According to r²SCAN+rVV10, a tetragonal PbTiO3(001) thin film (space group P4mm) with platinum (001) top and bottom electrodes shorted together (17-cation-layer film, PbO termination, biaxial epitaxial strain of -2%, fcc-Pt strained to the film lattice, abrupt monodomain model) (remark: not checked against measurements) has a lower principal strain of the electrode to fit the film (positive if tensile) of -3.4 % and a higher principal strain of the electrode to fit the film (positive if tensile) of -3.4 %.
According to r²SCAN+rVV10, m-phase HfO2 (P21/c) with a tin content of 25% of all cations (zero external stress, random alloy modelled by one Hf24Sn8O64 SQS) has a mean Bader charge of Sn of 2.60 e, a mean Bader charge of Hf of 2.73 e and a mean Bader charge of O of -1.35 e.
According to r²SCAN on r²SCAN+rVV10 geometries, a Zr atom (in Cl3Zr; bonded to 3 Cl, and to 4 Si and 3 Co of the surface) of reacted ZrCl4 (split into Cl3Zr (on Co and Si) and Cl (on Co and Si)) on clean Si-Co-Si trilayer-terminated CoSi2(111) (surface coverage 0.91 nm⁻²) (remark: other products may be lower) has a Bader charge of Zr (ground state) of 1.98 e, a Bader charge of Zr (with the core hole, counting its charge) of 1.58 e and an adsorbate's gain of Bader electrons with the core hole (which overstates the charge transfer) of 1.28.
At the PBEsol at r²SCAN's lattice level, the boron–hydrogen complex (B_{Mg}–H_{i}) in rocksalt MgO (charge 0, C3v symmetry, local vibrational mode: the 3rd highest of 4) (remark: its lab check passed, but had no case like this) shows a harmonic wavenumber of 849 cm-1.